Simulation summary

Pt12AgZn3 (No. 123), v_Zn^{×} (site 2 of 2), pure-element reservoirs, 32-atom supercell / r2SCAN+SOC (remark: doubtful: it includes the strain energy of another functional's geometry) / formation enthalpy: 2.05 eV
Hf4ZrSe8Te2 (No. 156), Te_Se^{×} (site 3 of 8), pure-element reservoirs, 45-atom supercell / HSE06+D3(BJ) (remark: doubtful: it includes the strain energy of another functional's geometry) / formation enthalpy: 0.71 eV